Ge(100)-(2×1), with one H on each dimer atom, surface Ge atom (bonded to 4 Ge; 1.3 Å below the surface's top heavy atom; one of 8 alike) by PBEsol ΔSCF on r²SCAN+rVV10 geometries (remark: a 3p hole stands in for the 3d one) → Ge 3d5/2 binding energy (referenced to the vacuum level, calibrated to one measured line) 33.70 eV, ΔBE(Ge 3d5/2) vs. the substrate peak 0.00 eV